compound  space group  theory  remark  result
GeSiAsP  P3m1  r²SCAN+rVV10  -  exfoliation energy 16.2 meV/Å²; exfoliation energy 47 meV/atom; exfoliation energy from a better stacking 17.6 meV/Å²; layer step in vacuum level 0.10 eV
ErSeI  Pmmn  r²SCAN+rVV10  4f levels left out  exfoliation energy 12.7 meV/Å²; exfoliation energy 49 meV/atom; layer ionisation energy 6.56 eV; layer electron affinity 3.82 eV; layer thickness between outermost nuclei 6.58 Å
rhombohedral Ba₂PdZn  R3m  r²SCAN+rVV10  -  exfoliation energy 37.2 meV/Å²; exfoliation energy 165 meV/atom; layer states at Fermi level 0.93 per eV per atom; layer work function 2.77 eV; layer thickness between outermost nuclei 4.20 Å
trigonal Br₆ISTi₃  P3m1  r²SCAN+U+rVV10  -  exfoliation energy 12.7 meV/Å²; exfoliation energy 57 meV/atom; exfoliation energy from a better stacking 13.2 meV/Å²; layer step in vacuum level 0.32 eV
IrBrCl2  C2/m  r²SCAN+rVV10  -  exfoliation energy 14.9 meV/Å²; exfoliation energy 61 meV/atom; layer ionisation energy 6.25 eV
rhombohedral Mn₃O₈Ti  R3̄m  r²SCAN+U+rVV10  -  exfoliation energy 21.4 meV/Å²; exfoliation energy 52 meV/atom; exfoliation energy from a better stacking 21.7 meV/Å²; layer ionisation energy 8.79 eV
triclinic CaF₆Sn₂  P1̄  r²SCAN+rVV10  -  exfoliation energy 21.4 meV/Å²; exfoliation energy 37 meV/atom; exfoliation energy without relaxing the layer 25.8 meV/Å²
rhombohedral plumbous iodide  R3̄m  r²SCAN+rVV10  -  exfoliation energy 11.0 meV/Å²; exfoliation energy 66 meV/atom; exfoliation energy from a better stacking 11.2 meV/Å²
monoclinic CrPSe₄  C2/m  r²SCAN+rVV10  -  exfoliation energy 17.8 meV/Å²; exfoliation energy 65 meV/atom; layer ionisation energy 5.62 eV; layer electron affinity 4.89 eV
monoclinic Ag₂BiTe₃  P2₁/m  r²SCAN+rVV10  -  exfoliation energy 23.1 meV/Å²; exfoliation energy 106 meV/atom; layer states at Fermi level 0.34 per eV per atom; layer work function 5.35 eV; layer thickness between outermost nuclei 4.23 Å
orthorhombic Ba₃GaIn  Cmcm  r²SCAN+rVV10  -  exfoliation energy 37.6 meV/Å²; exfoliation energy 132 meV/atom; layer states at Fermi level 0.70 per eV per atom; layer work function 2.50 eV; layer thickness between outermost nuclei 7.86 Å
MgAl2H8  P-3m1  r²SCAN+rVV10  -  exfoliation energy 23.8 meV/Å²; exfoliation energy 51 meV/atom; layer ionisation energy 8.17 eV; layer electron affinity 2.76 eV
rhombohedral P₂S₆Ti  R3  r²SCAN+rVV10  -  exfoliation energy 15.8 meV/Å²; exfoliation energy 55 meV/atom; layer ionisation energy 6.67 eV; layer electron affinity 5.06 eV
monoclinic CoS₆Ta₂  C2/m  r²SCAN+rVV10  -  exfoliation energy 21.4 meV/Å²; exfoliation energy 69 meV/atom; layer ionisation energy 5.98 eV
monoclinic O₄TeV  P2₁/c  r²SCAN+U+rVV10  -  exfoliation energy 58.7 meV/Å²; exfoliation energy 178 meV/atom; exfoliation energy without relaxing the layer 80.0 meV/Å²
rhombohedral Ge₄P₃  R3̄m  r²SCAN+rVV10  -  exfoliation energy 79.2 meV/Å²; exfoliation energy 132 meV/atom; layer states at Fermi level 0.31 per eV per atom; layer work function 5.13 eV; layer thickness between outermost nuclei 8.97 Å